Simulation summary

Hf1 O1 Zr3 (R-3, #148), (11-26) surface plane by DFT-r2SCAN -> work function Φ 3.65 eV